RbFe2AuCl8 [P-1] / r2SCAN+U+rVV10 / electron effective mass: 31.00 m0
C3Hf8N3S2 [P-3m1, no. 164] / r²SCAN / density of states at the Fermi level with spin-orbit coupling: 0.26 per eV per atom / E_coh (SOC): 7.22 eV atom⁻¹
NaLiPo [Pnma] / r2SCAN+rVV10 shifted to the HSE06 gap / calculated energy difference ΔE (absorption onset minus band gap): 0.12 eV / direct-transition absorption onset at α = 10 × 10⁴ cm⁻¹: 3.25 eV / direct absorption coefficient at 589 nm: 1.6 per μm / ideal solar conversion efficiency of a 0.5 micron thick PV cell without phonon-assisted absorption: 20.6 %
Co-Ni compound CoNi [Pmmn, no. 59] / r²SCAN / stiffness matrix element C11: 373 GPa / stiffness matrix element C12: 135 GPa / stiffness matrix element C13: 164 GPa / stiffness matrix element C22: 431 GPa / stiffness matrix element C23: 134 GPa / stiffness matrix element C33: 360 GPa
Zn-Ga compound Zn5Ga7 [C2/m, no. 12] / r²SCAN / interband part of Im ε(ω) at a photon energy of 0.5 eV: 180 / interband part of Im ε(ω) at a photon energy of 0.75 eV: 128 / interband part of Im ε(ω) at a photon energy of 1 eV: 91 / interband part of Im ε(ω) at a photon energy of 1.25 eV: 61 / interband part of Im ε(ω) at a photon energy of 1.5 eV: 46 / interband part of Im ε(ω) at a photon energy of 2 eV: 30
Br6HOsRb [P1, no. 1] / r2SCAN+rVV10 shifted to the HSE06 gap / calculated energy difference ΔE (absorption onset minus band gap): 0.04 eV / direct-transition absorption onset at α = 10 × 10⁴ cm⁻¹: 2.37 eV / direct absorption coefficient at 589 nm: 3.7 per μm / ideal solar conversion efficiency of a 0.5 micron thick PV cell without phonon-assisted absorption: 24.1 %
KCoCdH6 [P312] / r²SCAN / ab-plane hole mass: 21 m0
Sr-Ca-Cu compound SrCa2Cu6 [P6/mmm, no. 191] / r²SCAN / (ρλ)_max (worst transport axis): 18.9 ×10⁻¹⁶ Ω m²